First-principles data

3R-MoS2 in R3m, F on S's site, on the 3a site with 3 Mo neighbours at a mean 2.40 Å | DFT-HSE06 (remark: this method missed its lab check) | (+/0) CTL above the VBM: 0.50 eV | (+/0) CTL below the CBM: 0.84 eV
InGaZnO4 in P2/m, vacancy of In, Ga and Zn ordered in rows, charge -1, spin 1, on the In site with 6 O at a mean 2.19 Å, about C2h symmetry, nucleus: Ga with 5 O at 1.86 to 2.21 Å, 3.97 Å from the atom with the most spin, mean of 4 alike | PBEsol on HSE06 geometries (remark: this charge is never the stable one; the isotropic part lacks core polarization) | ⁶⁹Ga isotropic hyperfine coupling: -6.07 MHz | ⁶⁹Ga anisotropic hyperfine parameter b (A∥ = a + 2b): 0.20 MHz
amorphous SiO$_{2}$ with 4.1 OH/nm², reaction O-H* + Ru(tmm)(CO)3 → O-Ru(CO)3(tmm·H)* (Ru(tmm)(CO)3 = tricarbonyl(trimethylenemethane)ruthenium) at a full inhibitor layer of (dimethylamino)trimethylsilane (bound by SiMe3(NMe2) + H* → SiC3H9* + C2H7N; 2.8 per nm²), surface cell area 1.45 nm² | HSE06-D3(BJ)//r2SCAN+rVV10 (remark: not checked against measurements; one patch of a glass that a learned potential made; the slab has a lower form) | final-state energy with products adsorbed, relative to reactants at infinite separation: 1.69 eV
the reaction Ru(EtCp)(dmpd)* → Ru(dmpd)* + (EtCp)* on Ru(0001) precovered with 10.1 H per nm², 1.59 nm² cell, dmpd: 2,4-dimethylpentadienyl | rev-vdW-DF2 (remark: this method missed its lab check on clean surfaces' barriers; the layer rearranges into a higher form than its reference, and a lower one may exist; the search may have missed a lower arrangement of the layer; DFT didn't follow the whole path; the saddle is mainly another motion than the bond's breaking; the clean surface's value is doubtful) | change in transition-state energy from the clean surface, with both energies relative to the gas: 0.81 eV
Ge on Mo's site in free-standing monolayer 2H-MoSe2 | DFT-HSE06 (remark: such values missed their lab check) | (+/0) CTL above the VBM: 0.26 eV | (+/0) CTL below the CBM: 1.72 eV | absolute (+1/0) transition level (vacuum level = 0): -5.47 eV | (0/-) CTL above the VBM: 1.00 eV | (0/-) CTL below the CBM: 0.97 eV | absolute (0/-1) transition level (vacuum level = 0): -4.72 eV
O at the bcc W Σ5 (210)[001] symmetric tilt GB, one impurity atom per 0.90 nm² | DFT-PBEsol (remark: only its sign in r2SCAN was checked against measurements) | Rice-Wang strengthening energy per solute atom (positive = strengthening, negative = embrittling), solute in its most stable site on either fracture surface: -2.28 eV
the aqueous cleavage of the Si-O bond of Si(CH=CH2)(OH)2-OSiH3 (a cluster model of a low-k film or a silane's monolayer) by H3PO4, 3 further explicit waters, etchant at 1 mol/L, an alternative to the lowest path found, associative path | r2SCAN-D4/SMD//B3LYP-D4 (remark: this method missed its lab check) | Gibbs free energy barrier at 25 °C (largest rise from the reactants or any preceding minimum): 80.5 kJ mol⁻¹
free-standing (001) slab of polar orthorhombic (Pca21) ZrO$_{2}$ with 6 cation layers, polar axis along c, 1 × (O → 2 Cl) per face per 27 Å² cell, face polarity as cut | PBEsol on r2SCAN+rVV10 geometries (remark: not checked against measurements) | energy of the parent bulk crystal relative to the bulk monoclinic (P21/c) phase: 52.3 meV per cation
magnesium replacing aluminum paired with oxygen replacing nitrogen at the 180-degree domain wall on (10$\bar{1}$0) in wurtzite AlN, zigzag inversion domain boundary IDB*, charge state 0, defect at fractional coordinates (0.333, 0.667, 0) and (-0.333, 0.333, 0) of the non-polar parent cell, one defect per 93 Å² of wall | r2SCAN+rVV10 | minimum Mg bond length at the lowest-energy domain-wall site: 1.97 Å | Mg Bader charge at the energetically favored wall site: 1.70 e | minimum O bond length at the lowest-energy domain-wall site: 1.86 Å | O Bader charge at the energetically favored wall site: -1.78 e | d$_{min}$(Mg) in the preferred domain: 1.99 Å | Bader atomic charge of Mg in the domain where it is most stable: 1.70 e
Cl-covered Ag(111) at a coverage of 10.4 Cl atoms/nm², starting from the clean surface, reaction 1/2 Cl2(g) → Cl(surface), 0.86 nm² supercell | r2SCAN+rVV10 (remark: this method missed its lab check; a rebuilt layer, which a real surface needn't reach) | average reaction energy from zero to this coverage: -1.60 eV | ΔE$_{r}$ averaged over the coverage interval starting at 7.0 nm⁻² and ending at this coverage: -1.13 eV
bare Cu(111) versus methylated amorphous SiO2 (a model of SiOCH), with 2.8 Si-CH3 and 1.4 OH per nm², initial uptake of RuO4 after the inhibitor butanethiol (100 Pa; a full layer wherever it stays), precursor at 10 Pa | transition-state theory on rev-vdW-DF2//r2SCAN+rVV10 (no better than guessing on published processes) (remark: this method missed its lab check on sticking probabilities; first steps on ideal surfaces, not a film's selectivity; one patch of a glass that a learned potential made; the slab may have a lower form; this approach missed its lab check on selectivity; uptake on Cu(111) is rough; uptake on SiOCH may be too low) | log10 of the uptake selectivity for Cu(111) over SiOCH (ratio of rates) at 150 °C: 4.4 | log10 of the uptake selectivity for Cu(111) over SiOCH (ratio of rates) at 250 °C: 3.5
gas-phase reaction SiBr4 + HF → SiFBr3 + HBr | CCSD(T)//PBE0-D3(BJ) | enthalpy change of the reaction at 298 K: -53.9 kJ mol⁻¹
bare Cu2O(111), ordered monolayer of the thiol C12H26S (R-SH → RS* + H*, R = dodecyl, H* on a surface anion) | r2SCAN+rVV10 on rev-vdW-DF2 geometries (remark: not checked against measurements; a non-stoichiometric surface may be more stable; a small difference, which magnifies errors; at one density or more, the molecules pull a cation off the surface, and may etch it; at one density or more, includes a rearrangement of the surface) | reaction energy ΔE$_{r}$ per molecule inserted into the monolayer (from 3.23 to 4.84 molecules/nm², negative if downhill): -2.5 eV
(Al, P) co-doped monoclinic HfO$_{2}$ (P21/c) with 6.25% Al and 6.25% P on the cation sites, cell and ions relaxed to zero stress, single Hf$_{28}$Al$_{2}$P$_{2}$O$_{64}$ SQS cell | r2SCAN+rVV10 | effective coordination number (ECN) of Al: 5.3 | mean interatomic distance from Al to its bonded neighbors: 1.917 Å | effective coordination number (ECN) of Hf: 6.5 | mean interatomic distance from Hf to its bonded neighbors: 2.115 Å | effective coordination number (ECN) of P: 4.0 | mean interatomic distance from P to its bonded neighbors: 1.550 Å
Si$_{22}$C$_{22}$O$_{33}$H$_{66}$ model of organosilicate glass (SiCOH) with a methyl-to-silicon ratio of 1, reaction Si-CH3 + NH3 → Si-NH2 + CH4 of one molecule with one Si-CH3 bond, one representative site, d(Si–C) = 1.84 Å, attacked Si bound to 3 O + 1 C, leaving C to 3 H + 1 Si, ∠Si–C–X = 109°, 111°, 113° | PBE0-D3(BJ) on r2SCAN+rVV10 geometries (remark: barely checked against measurements; the glass is a bond-switching model; other bonds change too; probably about 0.2 eV too low, to judge by coupled cluster on molecules; includes the molecule's move from another atom, where it may react more easily) | E$_{TS}$ − E(lowest state of the molecule beside the bond): 1.97 eV
clean TiN(100) surface, bis(tert-butylimido)bis(dimethylamido)molybdenum adsorbed on a full inhibitor layer of butylphosphonic acid (bound by BuPO3H2 → PC4H10O3* + ½ H2; 5.6 per nm²), surface cell area 1.78 nm², p = 10 Pa | transition-state theory on rev-vdW-DF2//r2SCAN+rVV10 (remark: not checked against measurements; its electronic state is in doubt; with estimated vibrations) | log₁₀ of the equilibrium fractional surface coverage of the undissociated molecule at 250 °C, reactions excluded: -11.7